* low-density amorphous structure of InGaZnO4 at 5.53 grams per cubic centimetre, O atom (neighbours Zn at 1.95 Å (which has 4 O), Zn at 1.95 Å (4 O), Zn at 2.02 Å (4 O), Zn at 2.04 Å (4 O); 3.45 Å from the defect) at an O vacancy (charge 0; the missing O was bonded to 1 In, 1 Ga and 1 Zn; nearest metals Zn at 1.4 Å, Ga at 1.7 Å, In at 1.9 Å, Zn at 2.8 Å and Zn at 3.4 Å): r²SCAN (remark: such values missed their lab check; a learned potential made the glass) ¹⁷O QCC (C_Q) 3.20 MHz, ηQ 0.49